DFT results

The reaction O-SiMe(OMe)2* + H2O → O-SiMe(OH)(OMe)* + MeOH (co-reactant's ligand exchange; following O-H* + SiMe(OMe)3 → O-SiMe(OMe)2* + MeOH; the grafted Si is bonded to one O of the surface) on (101)-oriented alpha-cristobalite SiO2 with a silanol number of 4.9 OH/nm2 (all single silanols) (1.63 nm² supercell) was studied in HSE06-D3(BJ)//r2SCAN+rVV10 (remark: r2SCAN+rVV10 missed its lab check on barriers; a higher saddle may lie on the way), where its E_a (from the adsorbed state) equals 1.34 eV, its energy of the activated complex with the isolated reactants taken as zero equals 0.63 eV and its back-reaction barrier from the surface-bound products equals 1.36 eV.